First-principles data

Crystal & Symmetry & System & Method & Remark & Result \\
\hline
BaScAuSe3 & Cmcm & Pb substituting for Ba, 1 in 6 & rev-vdW-DF2 & - & computed widest band gap in the vicinity of the Fermi level 0.810 eV; computed E_gap (HOMO-LUMO) 0.810 eV \\
SrRu2O6 & P-31m & Re substituting for Ru, 1 in 6 & r2SCAN+rVV10 & doubtful: it includes the strain energy of another functional's geometry & substitution energy -4.38 eV \\